Computed values

According to r²SCAN+rVV10, HfSn2SSe5 (P3m1) has a V/N of 26 Å³/atom.